Simulation summary

bare Rh(111), surface Rh atom (bonded to 9 Rh, and to N of the adsorbate; 0.1 Å above the adsorbate-free surface's top heavy atom; one of 2 alike) beside intact adsorbed SiH(NMe2)3, coverage 1.01 per nm² by PBEsol ΔSCF on r²SCAN+rVV10 geometries (remark: its lab check passed, but had no case like this; partly dissociated, with a bond stretched by over 18%; at best metastable, as a reacted form is lower) → core-level Rh 3d5/2 binding energy (from the Fermi level, calibrated to one measured line) 307.17 eV, core-level Rh 3d5/2 binding-energy shift (relative to the substrate's own line) -0.05 eV